compound & system & method & remark & log10 of the net rate per site in s⁻¹, ignoring competing reactions (150 °C) & log10 of the net rate per site in s⁻¹, ignoring competing reactions (250 °C) & log10 of the net rate per site in s⁻¹, ignoring competing reactions (350 °C) & log10 of the net rate per site in s⁻¹, ignoring competing reactions (450 °C) \\
\hline
Si(100)-(2×1):H with one H per dimer atom & reaction Si-H* + MoO2Br2 → Si-Br* + MoHO2Br, 1.18 nm² cell, gas at 10 Pa & transition-state theory on rev-vdW-DF2//r²SCAN+rVV10 & this method missed its lab check on sticking probabilities; with estimated vibrations & -8.3 & -6.9 & -6.0 & -5.3 \\